Simulation summary

| compound | case | method | remark | log10 of the uptake rate on NH-covered TiN over that on Si3N4 (250 °C) | log10 of the uptake rate on NH-covered TiN over that on Si3N4 (400 °C) |
|---|---|---|---|---|---|
| TiN(111), with a full layer of NH in the places of the next N versus amorphous Si3N4 with 4.3 NH2 and 4.3 NH per nm² | initial uptake of MoF6 with no inhibitor, precursor at 10 Pa | transition-state theory on r2SCAN+rVV10 (no better than guessing on published processes) | this method missed its lab check on sticking probabilities; first steps on ideal surfaces, not a film's selectivity; one patch of a glass that a learned potential made; the slab has a lower form; this approach missed its lab check on selectivity; uptake on NH-covered TiN may be too high | 0.2 | 1.0 |